{"formula": "rutile (TiO₂)", "case": "Os_Ti, charge -1, spin 1/2, about C2h symmetry, nucleus: Ti with 6 O at 1.87 to 2.05 Å, 2.84 Å from the atom with the most spin, mean of 2 alike", "xc": "r2SCAN on HSE06 geometries", "remark": "hardly checked against measurements for such a metal; in a test radical the isotropic part was over 25% off the all-electron value", "⁴⁷Ti isotropic hyperfine coupling constant [MHz]": -0.33, "axial component of the ⁴⁷Ti hyperfine tensor, (A∥ − a_iso)/2 [MHz]": -0.29}
{"formula": "tetragonal SrTiO₃", "sg": "#140", "case": "Ir_Ti, charge 0, spin 1/2, about C1 symmetry, nucleus: Ti with 6 O at 1.88 to 2.03 Å, 3.91 Å from the atom with the most spin, mean of 2 alike", "xc": "DD-PBE0 on HSE06 geometries", "remark": "hardly checked against measurements for such a metal; some of the distortion may be the host's own", "⁴⁷Ti isotropic hyperfine coupling constant [MHz]": 0.84, "axial component of the ⁴⁷Ti hyperfine tensor, (A∥ − a_iso)/2 [MHz]": 0.11}
{"formula": "monoclinic ZrO2", "sg": "P21/c", "case": "Ti on Zr's site next to interstitial O, charge +1, spin 1/2, about C1 symmetry, nucleus: Ti with 7 O at 1.87 to 2.35 Å, part of the defect, 2.98 Å from the atom with the most spin", "xc": "r2SCAN on HSE06 geometries", "remark": "transition-metal guests' couplings missed their lab check; in a test radical the isotropic part was over 25% off the all-electron value", "⁴⁷Ti isotropic hyperfine coupling constant [MHz]": 1.20, "axial component of the ⁴⁷Ti hyperfine tensor, (A∥ − a_iso)/2 [MHz]": 0.09}